Task: estimate the LDA result for Ni2CuAl [Fm-3m].
Answer: density of states within about 0.2 eV of the Fermi level 0.568 states/eV per atom and mean Fermi velocity 4.849 10⁵ m/s